Task: estimate the PET-OMat-S (machine-learned potential) result for RbKRe4As4 (C2/m, #12) (remark: doubtful: it relaxed to a cell whose proportions differ from the given one's by over 8%; without LO-TO splitting).
Answer: highest-frequency Γ mode without LO–TO splitting 293 cm-1

Task: estimate the MACE-MPA-0 (machine-learned potential) result for Mg4ZnO5 (C2/m, #12) (remark: without LO-TO splitting).
Answer: highest-frequency Γ mode without LO–TO splitting 546 cm-1

Task: estimate the DFT (PBEsol) result for SnGe4Si (P3m1, #156) (remark: without LO-TO splitting).
Answer: highest-frequency Γ mode without LO–TO splitting 379 cm-1

Q: What does PET-OMat-S (machine-learned potential) give for NbMn (R-3m, #166) (remark: without LO-TO splitting)?
A: The highest-frequency Γ mode without LO–TO splitting is 210 cm-1.

Q: What does DFT (PBE) give for K2Sn2AsSb (P3m1, #156) (remark: without LO-TO splitting)?
A: The highest-frequency Γ mode without LO–TO splitting is 191 cm-1.

Q: What does PET-MAD-S 1.6 (machine-learned potential) give for Sc2VN3 (P-3m1, #164) (remark: without LO-TO splitting)?
A: The highest-frequency Γ mode without LO–TO splitting is 663 cm-1.

Task: estimate the PET-OMat-S (machine-learned potential) result for FeCoB2 (Pmn2_1, #31) (remark: without LO-TO splitting).
Answer: highest-frequency Γ mode without LO–TO splitting 731 cm-1

Task: estimate the MACE-MPA-0 (machine-learned potential) result for Al4GeO8 (C2/m, #12) (remark: without LO-TO splitting).
Answer: highest-frequency Γ mode without LO–TO splitting 835 cm-1

Task: estimate the MACE-MPA-0 (machine-learned potential) result for MgZnSe2 (P3m1, #156) (remark: without LO-TO splitting).
Answer: highest-frequency Γ mode without LO–TO splitting 305 cm-1

Task: estimate the MACE-MPA-0 (machine-learned potential) result for NiAgIn (P3m1) (remark: without LO-TO splitting).
Answer: highest-frequency Γ mode without LO–TO splitting 166 cm-1

Q: What does PET-OMat-S (machine-learned potential) give for CoNiGeSi (P2_1, #4) (remark: without LO-TO splitting)?
A: The highest-frequency Γ mode without LO–TO splitting is 386 cm-1.

Q: What does PET-MAD-S 1.6 (machine-learned potential) give for In2Al3As4Sb (R3m, #160) (remark: without LO-TO splitting)?
A: The highest-frequency Γ mode without LO–TO splitting is 379 cm-1.

Q: What does optB88-vdW give for WGeSi (I4mm, #107) (remark: without LO-TO splitting)?
A: The highest-frequency Γ mode without LO–TO splitting is 353 cm-1.

Q: What does PET-OMat-S (machine-learned potential) give for Fe4Ni (Fmmm, #69) (remark: without LO-TO splitting)?
A: The highest-frequency Γ mode without LO–TO splitting is 295 cm-1.

Task: estimate the MACE-MPA-0 (machine-learned potential) result for Cd2MnS3 (Imm2) (remark: without LO-TO splitting).
Answer: highest-frequency Γ mode without LO–TO splitting 289 cm-1

Q: What does DFT (PBEsol) give for HfTiN (Cmmm, #65) (remark: without LO-TO splitting)?
A: The highest-frequency Γ mode without LO–TO splitting is 617 cm-1.

Task: estimate the PET-OMat-S (machine-learned potential) result for InAl4P3As2 (Cm) (remark: without LO-TO splitting).
Answer: highest-frequency Γ mode without LO–TO splitting 421 cm-1

Task: estimate the DFT (PBEsol) result for HgZn2Se3 (Imm2) (remark: without LO-TO splitting).
Answer: highest-frequency Γ mode without LO–TO splitting 223 cm-1

Task: estimate the DFT (PBEsol) result for Li2AgCd (F-43m, #216) (remark: without LO-TO splitting).
Answer: highest-frequency Γ mode without LO–TO splitting 357 cm-1

Q: What does DFT (PBE) give for CuCrAsBr (R3m, #160) (remark: without LO-TO splitting)?
A: The highest-frequency Γ mode without LO–TO splitting is 292 cm-1.

Task: estimate the PET-MAD-S 1.6 (machine-learned potential) result for Ta2Mo (Fmmm, #69) (remark: without LO-TO splitting).
Answer: highest-frequency Γ mode without LO–TO splitting 176 cm-1

Q: What does PET-MAD-S 1.6+D3(BJ) (machine-learned potential) give for Al4N3F3 (C2) (remark: without LO-TO splitting)?
A: The highest-frequency Γ mode without LO–TO splitting is 861 cm-1.

Task: estimate the PET-OMat-S+D3(BJ) (machine-learned potential) result for a sheet of β-InSe (1 layer) (remark: without LO-TO splitting).
Answer: highest-frequency Γ mode without LO–TO splitting 223 cm-1

Task: estimate the DFT (PBEsol) result for LaSbO4 (Pbcn, #60) (remark: without LO-TO splitting).
Answer: highest-frequency Γ mode without LO–TO splitting 684 cm-1